Calculated properties

ordered TaW$_{0.5}$Mo$_{0.5}$P$_2$ [P-6m2], Nb$_{Ta}$, 1 out of 8 / TPSS / density of electronic states g(E) within roughly 0.4 eV on either side of the Fermi level 0.421 states/eV per atom
Pt3Al [P4/mbm], Zn substituting for Al, 25% Zn / DFT (PBEsol) / density of electronic states g(E) within roughly 0.4 eV on either side of the Fermi level 0.616 states/eV per atom
Ba$_2$GaPdRh [P4/nmm], Rb$_{Ba}$ (10-fold site), x_Rb = 25% / v2-sregTM / density of electronic states g(E) within roughly 0.4 eV on either side of the Fermi level 0.465 states/eV per atom
InLa$_3$Sn$_3$ [P-1], neutral V$_{La}$ (7-fold site), 28 atoms per supercell / DFT (r2SCAN) / density of electronic states g(E) within roughly 0.4 eV on either side of the Fermi level 0.617 states/eV per atom
Cr4AgZnS8 [I-4m2], neutral Ag-on-Cr antisite, 28-atom cell / hybrid DFT (HSE06) / density of electronic states g(E) within roughly 0.4 eV on either side of the Fermi level 0.257 states/eV per atom / spin polarization near the Fermi level 25.84 % / total spin magnetic moment of the cell 18.4 μB / largest single-site spin moment (m$_{max}$) 2.909 μB
A15 PdV$_3$, Zn$_{V}$, x_Zn = 8.33% / hybrid DFT (HSE06) / density of electronic states g(E) within roughly 0.4 eV on either side of the Fermi level 0.675 states/eV per atom
La$_2$O$_3$Y [P-3m1], neutral V$_{Y}$, 24 atoms per supercell / BEEF-vdW / density of electronic states g(E) within roughly 0.4 eV on either side of the Fermi level 0.410 states/eV per atom
MgLa2Zn3In4 [P-4m2], neutral In-on-Zn antisite (4-fold site), 30-atom cell / hybrid DFT (HSE06) / density of electronic states g(E) within roughly 0.4 eV on either side of the Fermi level 0.262 states/eV per atom
Mo$_2$NbSi$_6$ [C222], neutral V$_{Si}$ (next to 4 Mo, 1 Nb and 5 Si), 36 atoms per supercell / r²SCAN+D3(BJ) / density of electronic states g(E) within roughly 0.4 eV on either side of the Fermi level 0.345 states/eV per atom
ordered ScNbFeSi$_{1.5}$Ge$_{0.5}$ [Cm] / r²SCAN+rVV10 / density of electronic states g(E) within roughly 0.4 eV on either side of the Fermi level 0.707 states/eV per atom / mixing energy relative to ScNbFeSi$_2$ and ScNbFeGe$_2$ in the C2/m structure 32.69 meV atom⁻¹
RuSb$_3$Zr$_5$ [P6$_3$/mcm], Pb$_{Sb}$, 1 out of 12 / DFT (r2SCAN) / density of electronic states g(E) within roughly 0.4 eV on either side of the Fermi level 0.657 states/eV per atom
RhCu2 [P-3m1], Ag substituting for Rh, 1 in 9 / DFT (LDA) / density of electronic states g(E) within roughly 0.4 eV on either side of the Fermi level 0.715 states/eV per atom
Mg2Pd5P2 [P4/mmm] / DFT (r2SCAN) / density of electronic states g(E) within roughly 0.4 eV on either side of the Fermi level 0.227 states/eV per atom
Pt$_3$Si$_5$TiV [P3m1] / r²SCAN+rVV10 / density of electronic states g(E) within roughly 0.4 eV on either side of the Fermi level 0.533 states/eV per atom
CoPt$_3$Se$_8$ [R-3m], Pd$_{Pt}$, x_Pd = 8.33% / BEEF-vdW / density of electronic states g(E) within roughly 0.4 eV on either side of the Fermi level 0.404 states/eV per atom
Ge$_5$Sn [C222$_1$], N$_{Ge}$ (site 2 of 4), 1 out of 20 / hybrid DFT (HSE06) / density of electronic states g(E) within roughly 0.4 eV on either side of the Fermi level 0.091 states/eV per atom
Ir3Rh5Sn4 [Pm] / vdW-DF3-opt2 / density of electronic states g(E) within roughly 0.4 eV on either side of the Fermi level 0.683 states/eV per atom
AgBiIn$_4$Ni$_6$ [Imm2], Au$_{Ni}$ (site 1 of 2), 1 out of 18 / DFT (r2SCAN) / density of electronic states g(E) within roughly 0.4 eV on either side of the Fermi level 0.497 states/eV per atom
Ir$_2$O$_9$PW$_2$ [Pm], middle pair / vdW-DF3-opt2 / density of electronic states g(E) within roughly 0.4 eV on either side of the Fermi level 0.296 states/eV per atom
MoReSn2S8 [P1], In substituting for Sn (site 1 of 2), 1 in 6 / DFT (r2SCAN) / density of electronic states g(E) within roughly 0.4 eV on either side of the Fermi level 0.338 states/eV per atom
Hf$_4$Ru$_5$Zn [P4/mmm], neutral V$_{Ru}$ (14-fold site), 40 atoms per supercell / optPBE-vdW / density of electronic states g(E) within roughly 0.4 eV on either side of the Fermi level 0.467 states/eV per atom
γ-Ti3O5 [C2/c], W substituting for Ti (site 1 of 2), 16.7% W / AM05 / density of electronic states g(E) within roughly 0.4 eV on either side of the Fermi level 0.468 states/eV per atom
GeNiTa [P-62m], neutral Ni$_{Ge}$ (next to 6 Ni and 3 Ta), 27 atoms per supercell / DFT (PBEsol) / density of electronic states g(E) within roughly 0.4 eV on either side of the Fermi level 0.635 states/eV per atom
Al$_5$RuTi [P4/mmm] / DFT (r2SCAN) / density of electronic states g(E) within roughly 0.4 eV on either side of the Fermi level 0.400 states/eV per atom